First-principles data

Formula  Case  Method  Remark  Result
Pt(MeCp)Me3 adsorbed on Ir(111), with a quarter layer of O in fcc hollows (2×2)  coverage 0.98 per nm², intact  vdW-DF2  not checked against measurements  E_slab+ads − E_slab − E_ads,free -0.81 eV
SiMe3Cl adsorbed on bare monoclinic ZrO2(-111)  molecular adsorption, coverage 0.75 nm⁻²  HSE06-D3//r2SCAN+rVV10  not checked against measurements; at best metastable, as a reacted form is lower in r2SCAN+rVV10  E_slab+ads − E_slab − E_ads,free -1.00 eV
AlMe3 adsorbed on Si(100)-(2×1), with one Cl on each dimer atom  coverage 0.85 per nm², intact  CCSD(T)-corrected RPA+rSE//r2SCAN+rVV10  not checked against measurements; counts from the monomer, though the vapour can be largely dimers; at best metastable, as a reacted form is lower in r2SCAN+rVV10  E_slab+ads − E_slab − E_ads,free -0.36 eV
SiH₃I/TiSi₂(021) adsorption system (C49 phase, Si outermost layer, axes ordered a < c < b)  -  r2SCAN+rVV10//rev-vdW-DF2  the same calculation in rev-vdW-DF2 missed its lab check; some starts fell apart, so it may be short-lived  chemisorption or physisorption energy (negative if bound) -0.37 eV; formation energy w.r.t. SiH₄(g) + HI(g) + H₂(g) -1.06 eV